monoclinic HfO2 [No. 14], W_Hf-H_i associate, M_tot = 1 μ_B at q = +2, M_tot = 2 μ_B at q = +1, metastable state at q = +1 by HISS (remark: the pair isn't bound at some charges; such barriers missed their lab check, and real ones can be far lower) → classical capture barrier from the configuration-coordinate curves (electron capture at charge +2) 0.76 eV, Marcus capture barrier (electron capture at charge +2) 0.78 eV
α-quartz SiO2 [No. 154], B_i defect, M_tot = 1 μ_B at q = +2, M_tot = 0 μ_B at q = +1, metastable state at q = +1 by r2SCAN (remark: one charge is never the lowest (negative U); one vibration describes it poorly; such barriers missed their lab check, and real ones can be far lower) → classical capture barrier from the configuration-coordinate curves (electron capture at charge +2) 1.08 eV, Marcus capture barrier (electron capture at charge +2) 0.12 eV, classical capture barrier from the configuration-coordinate curves (hole capture at charge +1) 0.01 eV, Marcus capture barrier (hole capture at charge +1) 0.00 eV
β-Ga2O3 [C2/m], Se on O's site, on the O site with 3 Ga neighbours at a mean 1.91 Å, net spin 0 μB at charge +2 and 1 μB at charge +1 by r2SCAN (remark: a lower electronic state was found; one charge is never the lowest (negative U); one vibration describes it poorly; the host also self-traps holes; such barriers missed their lab check, and real ones can be far lower) → classical capture barrier from the configuration-coordinate curves (hole capture at charge +1) 0.23 eV
4H-SiC, Al_Si-F_i associate, Si(h) site, total magnetization 1 μ_B (q = -1) and 0 μ_B (q = -2) by HSE06 (remark: one charge is never the lowest (negative U); the pair isn't bound at some charges; such barriers missed their lab check, and real ones can be far lower) → classical capture barrier from the configuration-coordinate curves (electron capture at charge -1) 0.16 eV
ordered Hf0.5Zr0.5O2 [No. 7], La_Zr-Va_O associate, at an O site coordinated by 1 Hf and 2 Zr (mean distance 2.11 Å), magnetic moment 1 μB in charge state +2 and 0 μB in charge state +1 by DD-r²SCAN (remark: such barriers missed their lab check, and real ones can be far lower) → classical capture barrier from the configuration-coordinate curves (electron capture at charge +2) 2.40 eV
bixbyite In2O3 [No. 206], Hf_In-Va_O associate, 6-fold O-coordinated In site, mean distance 2.19 Å, total magnetic moment 1 μB for q = +2 and 0 μB for q = +1 by DD-r²SCAN (remark: the pair isn't bound at some charges; from an extrapolated curve; such barriers missed their lab check, and real ones can be far lower) → classical capture barrier from the configuration-coordinate curves (electron capture at charge +2) 0.00 eV, Marcus capture barrier (electron capture at charge +2) 0.01 eV
diamond cubic Si [Fd-3m], Al on Si's site next to interstitial C, net spin 1 μB at charge 0 and 0 μB at charge -1, in a metastable form at charge 0 by HSE06 (remark: such barriers missed their lab check, and real ones can be far lower) → classical capture barrier from the configuration-coordinate curves (electron capture at charge 0) 0.38 eV, Marcus capture barrier (electron capture at charge 0) 0.35 eV, Marcus capture barrier (hole capture at charge -1) 0.73 eV
m-ZrO2, Pb_Zr defect, total magnetization (μB): 1 for q = -1, 0 for q = -2 by DD-r²SCAN (remark: one charge is never the lowest (negative U); such barriers missed their lab check, and real ones can be far lower) → classical capture barrier from the configuration-coordinate curves (electron capture at charge -1) 0.73 eV, Marcus capture barrier (electron capture at charge -1) 0.69 eV
InGaZnO4 (indium gallium zinc oxide) [No. 10], Sn_Ga-Va_Zn associate, cation-ordered structure, total magnetic moment 1 μB for q = 0 and 0 μB for q = -1 by HSE06 (remark: one charge is never the lowest (negative U); the carrier changes its orbital on the way; from an extrapolated curve; such barriers missed their lab check, and real ones can be far lower) → classical capture barrier from the configuration-coordinate curves (hole capture at charge -1) 0.00 eV
wurtzite GaN [P63mc], Fe on Ga's site next to a vacancy of N, net spin 4 μB at charge 0 and 3 μB at charge -1 by DD-r²SCAN (remark: a real capture probably passes through an excited state; such barriers missed their lab check, and real ones can be far lower) → classical capture barrier from the configuration-coordinate curves (electron capture at charge 0) 0.00 eV, Marcus capture barrier (electron capture at charge 0) 0.00 eV, classical capture barrier from the configuration-coordinate curves (hole capture at charge -1) 1.49 eV, Marcus capture barrier (hole capture at charge -1) 1.05 eV
ZnO (zinc oxide), Na_Zn-Va_O associate, total magnetization (μB): 0 for q = +1, 1 for q = 0 by DD-r²SCAN (remark: one charge is never the lowest (negative U); from an extrapolated curve; such barriers missed their lab check, and real ones can be far lower) → classical capture barrier from the configuration-coordinate curves (electron capture at charge +1) 0.08 eV, Marcus capture barrier (electron capture at charge +1) 0.10 eV, Marcus capture barrier (hole capture at charge 0) 0.58 eV
rutile SnO2 [No. 136], Si_Sn defect, total magnetization (μB): 1 for q = +1, 0 for q = 0 by DD-r²SCAN (remark: the carrier changes its orbital on the way; from an extrapolated curve; such barriers missed their lab check, and real ones can be far lower) → classical capture barrier from the configuration-coordinate curves (hole capture at charge 0) 0.01 eV
alpha-Al2O3, Mg_Al defect, total magnetization (μB): 1 for q = 0, 0 for q = -1 by r2SCAN (remark: depends on the cell's size; from an extrapolated curve; such barriers missed their lab check, and real ones can be far lower) → classical capture barrier from the configuration-coordinate curves (hole capture at charge -1) 0.03 eV, Marcus capture barrier (hole capture at charge -1) 0.03 eV
wurtzite AlN [P63mc], P on Al's site, net spin 1 μB at charge -3 and 0 μB at charge -4 by DD-r²SCAN (remark: one charge is never the lowest (negative U); an unsure charge correction; such barriers missed their lab check, and real ones can be far lower) → classical capture barrier from the configuration-coordinate curves (electron capture at charge -3) 0.03 eV, Marcus capture barrier (electron capture at charge -3) 0.02 eV
cubic diamond (C), O_C defect, total magnetization (μB): 1 for q = -1, 0 for q = -2 by HISS (remark: such barriers missed their lab check, and real ones can be far lower) → classical capture barrier from the configuration-coordinate curves (electron capture at charge -1) 0.01 eV, Marcus capture barrier (electron capture at charge -1) 0.01 eV
hexagonal La2O3 [P-3m1], interstitial O, net spin 1 μB at charge +1 and 0 μB at charge 0 by r2SCAN (remark: one charge is never the lowest (negative U); one charge would lose its carrier to a band; the host also self-traps holes; from an extrapolated curve; such barriers missed their lab check, and real ones can be far lower) → classical capture barrier from the configuration-coordinate curves (hole capture at charge 0) 0.17 eV, Marcus capture barrier (hole capture at charge 0) 0.18 eV